DFT results

[r²SCAN] Cd7Ga3Sb3S7 [Pmm2]: shear modulus = 21 GPa, Young's modulus = 57 GPa
[r²SCAN] Ca6La6ScGa6Al6Hf6SbO48 [#148]: shear modulus = 72 GPa, Young's modulus = 186 GPa
[r2SCAN+rVV10] BaZn4Se5 [P-4m2]: shear modulus = 29 GPa, Young's modulus = 75 GPa
[r²SCAN] LiHf2S4 [#227]: shear modulus = 24 GPa, Young's modulus = 64 GPa